Computed values

conversion of one WCl6(g) with 3 CH3CH2OH(g) to W(s), releasing 3 CH3CHO(g) and 6 HCl(g)
functional: ωB97M-V with measured sublimation enthalpies
remark: this method missed its lab check
reaction enthalpy at 298 K: 1.75 eV